First-principles data

With DFT (r2SCAN), we obtain for ZnAu (No. 166) ((4,4) superlattice) a density ρ of 13.54 g/cm3, a mean nearest-neighbour distance of 2.730 Å, a unit cell dimension a of 2.875 Å, a unit-cell edge length c of 53.93 Å, an average distance from Au to its 12 nearest neighbors of 2.894 Å and an average distance from Zn to its 12 nearest neighbors of 2.776 Å. With DFT-PBEsol, we obtain for YNiB2 (No. 38) (remark: without LO-TO splitting) a highest-frequency Γ mode without LO–TO splitting of 1010 cm^-1.